substitutional C on an O site with added H near the amorphous SiO$_{2}$/amorphous InGaZnO$_{4}$ interface (6.4 Å deep in a-InGaZnO$_{4}$, measured from interface 2) was studied in DFT-HSE06 (remark: one site in one model; its depth differs with its charge; this method missed its lab check), where its Fermi-contact term A$_{iso}$ for Ga-69, atom of highest spin density, q = +4 equals 2743.6 MHz.
arsenic vacancy near the HfO$_{2}$/GaAs(110) interface (d = 3.1 Å from interface 1 on the GaAs side, upper GaAs (110) face contacting HfO$_{2}$, 4×Ga coordination) was studied in DFT-HSE06 (remark: one site in one model; the defect moves or rebonds away from this site; this method missed its lab check), where its Fermi-contact term A$_{iso}$ for Ga-69, atom of highest spin density, q = 0 equals 2264.4 MHz.